{"formula": "am-Al2O3 with a surface F concentration of 7.2 at./nm²", "case": "surface Al atom (bonded to F and 4 O, and to N of the adsorbate; 1.6 Å below the adsorbate-free surface's top heavy atom) beside intact adsorbed trisilylamine, surface coverage 0.90 nm⁻²", "xc": "r²SCAN ΔSCF on r²SCAN+rVV10 geometries", "remark": "its lab check passed, but had no case like this; one small patch, and a learned potential made the glass; the surface is metastable, as it has a lower form; its calibration, in a metal, may not carry over", "EB(Al 2p3/2) (adsorbate-free surface E_vac = 0, calibrated to one experimental line) [eV]": 81.76}